Calculated properties

* FeSbTe in Pnma, No. 62: PBEsol (remark: not the ground state) N(E) within ~0.4 eV of E$_F$ 1.059 states/eV per atom, degree of spin polarisation around E$_F$ -55.53 %, highest phonon frequency at q = 0 for the cell used in the calculation 253.7 1/cm, highest spin magnetic moment among all atomic sites 2.283 μ_B
* palladium ditelluride in P-3m1, No. 164, S on the Te site (S$_\text{Te}$), 1 in 36: LDA N(E) within ~0.4 eV of E$_F$ 0.499 states/eV per atom
* La$_2$HfRh$_4$Ge$_3$ in P-4m2, No. 115, neutral Rh vacancy (V$_\text{Rh}$) (site 2 of 3), 30-atom cell: r2SCAN+SOC N(E) within ~0.4 eV of E$_F$ 0.590 states/eV per atom
* B2 TiRu in Pm-3m: SOGGA N(E) within ~0.4 eV of E$_F$ 0.280 states/eV per atom
* Heusler FeCo2Ge in Fm-3m, Pt substituting for Ge, 1 in 8: PBEsol N(E) within ~0.4 eV of E$_F$ 0.923 states/eV per atom, degree of spin polarisation around E$_F$ -55.58 %, net magnetic moment of the simulation cell (spin only) 42.63 μ_B, highest spin magnetic moment among all atomic sites 2.832 μ_B
* Y$_2$RuAgC in P4/mmm, No. 123, Pt on the Ag site (Pt$_\text{Ag}$), 1 in 6: HSE06 N(E) within ~0.4 eV of E$_F$ 0.395 states/eV per atom
* Sr2Cu2Zn in C2/m: PBEsol N(E) within ~0.4 eV of E$_F$ 0.546 states/eV per atom
* Ca$_2$Ag$_4$Al$_5$ in Fmmm, No. 69, Sn on the Al site (Sn$_\text{Al}$) (site 3 of 3), 1 in 15: PBEsol N(E) within ~0.4 eV of E$_F$ 0.325 states/eV per atom